DFT results

RPA@r2SCAN predicts that CSe2 (P63/mmc) has a formation energy of 1.6 eV per atom.